At the r2SCAN+rVV10 level, the 180° domain wall on (010) in polar orthorhombic (Pca21) HfO2 (with the tetragonal pattern kept and the polar layers in register, strained across the polar axis by 0% along a and -3% along b) (remark: not checked against measurements) shows a wall energy of 515.4 mJ/m², a barrier for the whole wall to move one step (with oxygen staying in its cation tetrahedron) of 101.8 mJ/m², a field that removes the barrier for the whole wall to move at 0 K (with oxygen staying in its cation tetrahedron) of 5.2 MV/cm, a change in polarization across the wall (with oxygen staying in its cation tetrahedron) of 118.8 μC/cm² and an expansion across the wall of 12 pm.
According to PBEsol, the 180° domain wall on (010) in polar orthorhombic (Pca21) Hf<sub>0.5</sub>Zr<sub>0.5</sub>O<sub>2</sub> (with the tetragonal pattern reversed and the polar layers shifted by half a cell, cations ordered in planes that alternate along c, at -2% biaxial strain across the polar axis) (remark: not checked against measurements) has a wall energy of 244.6 mJ/m², a barrier for the whole wall to move one step (with oxygen staying in its cation tetrahedron) of 409.4 mJ/m² and a change in polarization across the wall (with oxygen staying in its cation tetrahedron) of 121.3 μC/cm².